1. tetragonal Si7C (I-42m, #121): r2SCAN theoretical energy gap 0.59 eV
2. Na2CdO2 (I4/mmm): DD-RSH-CAM theoretical energy gap 3.96 eV